Calculated properties

Within transition-state theory on r2SCAN+rVV10 with PBEsol's prefactor, a lone Sn adatom at a square-microfaceted A step on Pd(111) (remark: this method missed its lab check on barriers; the slab's magnetism may be an artefact; only a scale, as the barrier is under 3 kT) is found to have a single-path rate of terrace migration by hopping at 250 °C of 1.2e+11 s⁻¹ and a single-path rate of terrace migration by hopping at 400 °C of 2.2e+11 s⁻¹. an isolated Cu adatom at a close-packed step edge of Au(100) was studied in transition-state theory on RPBE with r2SCAN+rVV10's prefactor (remark: the same calculation in r2SCAN+rVV10 missed its lab check on barriers), where its single-path rate of terrace migration by hopping at 25 °C equals 17 s⁻¹, its single-path rate of terrace migration by hopping at 100 °C equals 3400 s⁻¹, its single-path rate of terrace migration by hopping at 250 °C equals 1.4e+06 s⁻¹ and its single-path rate of terrace migration by hopping at 400 °C equals 3.8e+07 s⁻¹.